Computed values

Calculations on PuCoC2 [Amm2] with PBEsol yield a longest distance from Pu to its first shell of neighbours of 2.936 Å.